DFT results

Task: estimate the DFT-HSE06 result for boron replacing gallium next to the nitrogen self-interstitial (B_Ga–N_i) in alpha-gallium mononitride (charge 0, spin 1/2, about Cs symmetry, nucleus: Ga with 4 N at 1.92 to 1.94 Å, 2.97 Å from the atom with the most spin) (remark: the isotropic part lacks core polarization).
Answer: gallium-69 contact hyperfine constant -35.8 MHz and Ga-69 dipolar hyperfine constant A_dip (A∥ = A_iso + 2A_dip) -0.75 MHz